Computed values

Formula & System & Theory & Remark & Result \\
\hline
freestanding (101)-oriented ZrO2 thin film 8 cation layers thick, cut from the ferroelectric orthorhombic Pca2_1 phase & polar axis c, in-plane lattice relaxed, with areas as cut, with 1 × (OH⁻ added on the positive face and H⁺ added on the negative face) per 37 Å² cell & r2SCAN+rVV10 & not checked against measurements & effective co-ordination number of cation layer 7, counting inwards from the face with positive bound polarisation charge 6.3; effective co-ordination number of cation layer 8, counting inwards from the face with positive bound polarisation charge 5.1 \\
freestanding (101)-oriented HfO2 thin film 8 cation layers thick, cut from the ferroelectric orthorhombic Pca2_1 phase & polar axis c, at -1.5% biaxial strain, with 1 × (OH⁻ added on the positive face and H⁺ added on the negative face) per 35 Å² cell & r2SCAN+rVV10 & not checked against measurements & effective co-ordination number of cation layer 7, counting inwards from the face with positive bound polarisation charge 6.4; effective co-ordination number of cation layer 8, counting inwards from the face with positive bound polarisation charge 5.2 \\
unsupported (110) nanosheet comprising 8 cationic layers of m-Hf0.5Zr0.5O2 (P21/c) & Hf and Zr in alternate planes, 2×1 cell, bare & r2SCAN+rVV10 & not checked against measurements & CN_eff (cation layer 7 from the higher-E_vac side) 6.5; CN_eff (cation layer 8 from the higher-E_vac side) 5.3 \\